DFT results

At the HSE06-D3(BJ)//r²SCAN+rVV10 level, the reaction O-H* + Ru(EtCp)(dmpd) → O-Ru(EtCp)* + Hdmpd (Ru(EtCp)(dmpd) = (2,4-dimethylpentadienyl)(ethylcyclopentadienyl)ruthenium) at a full inhibitor layer of trimethoxy(propyl)silane (bound by Si(nPr)(OMe)3 + H* → SiC5H13O2* + CH4O; 2.8 per nm²), less one molecule per cell, on amorphous SiO₂ surface with an OH density of 4.1 nm⁻² (1.45 nm² surface unit cell) (remark: not checked against measurements; one patch of a glass that a learned potential made; the slab has a lower form) shows an ETS − E(separated reactants) of 0.31 eV, an activation energy from the adsorbed state of 1.23 eV, an increase in TS energy caused by the inhibitor, relative to the uninhibited surface, each at its best site of 0.87 eV, an energy change of reaction from isolated reactants to adsorbed products of 0.24 eV and an overall reaction energy, separated reactants to separated products of 1.43 eV.
At the r²SCAN + T-matrix and Boltzmann transport level, a Feᵢ center in zinc-blende GeSi (chemically ordered model, uncharged defect, 2 unpaired e⁻) (remark: this method missed its lab check; leaves out scattering by the defect's spin or reorientation; the real, disordered material conducts heat much less well) shows a κ_lat(300 K) at a defect concentration of 1×10¹⁷ cm⁻³ of 128 W/(m K), a lattice component of the thermal conductivity at 300 K with 1 × 10¹⁸ defects per cm³ of 126 W/(m K), a 300 K lattice thermal conductivity at a defect density of 1E19 cm-3 of 116 W/(m K), a κL at 300 K with 1 × 10²⁰ defects/cm³ of 73.1 W/(m K) and a κ_lat(300 K) at a defect concentration of 1×10²¹ cm⁻³ of 28.2 W/(m K).
According to DFT (r2SCAN), Si substituting for P at the (110) antiphase boundary in indium phosphide (space group F-43m) (laterally displaced from the ideal structure, net charge -1 e (e > 0)) has a Bader charge of Si at the site nearest the fault plane of 0.16 e, a d_min(Si–X) at the site nearest the fault plane, X = any neighboring atom of 2.272 Å, a net atomic charge of Si from Bader analysis, far from the fault of -0.44 e and a Si nearest-neighbour distance far from the fault plane of 2.532 Å.
At the DD-RSH-CAM level, an Y(Ga) center in gallium nitride shows a single stable charge state of the dopant of 0.00 e.